At the optB88-vdW level, hexagonal Zr₆AlGaP (P6̄) (remark: doubtful: it includes the strain energy of another functional's geometry) shows an E_mix (ref. Zr₆Al₂P and Zr₆Ga₂P, both P6̄2m) of -0.258 meV/atom.